Computed values

HISS gives substitutional nitrogen (N_O) near the interface in an amorphous Al2O3-on-In3GaZn2O8 stack, both layers amorphous (depth in a-In3GaZn2O8 = 0.1 Å, relative to interface 1) (remark: one site in one model; the glass itself may hold the carrier; includes a wider rearrangement of the stack; an unsure charge correction; its depth differs with its charge; the same calculation in HSE06 missed its lab check) a transition level above valence band of amorphous In3GaZn2O8 (+4/+3) of 2.38 eV, a transition level above valence band of amorphous In3GaZn2O8 (+4/-1) of 2.60 eV and a transition level above valence band of amorphous In3GaZn2O8 (+3/-1) of 2.66 eV.

TASK gives near-interface C_O plus H in an a-HfO2/a-In3GaZn2O8 stack (depth in a-In3GaZn2O8 = 6.4 Å, relative to interface 2) (remark: one site in one model; a metastable level in HSE06; the glass itself may hold the carrier; the passivant doesn't stay bonded at the defect; includes a wider rearrangement of the stack; the same calculation in HSE06 missed its lab check) a transition level above valence band of amorphous In3GaZn2O8 (+6/+5) of 0.47 eV.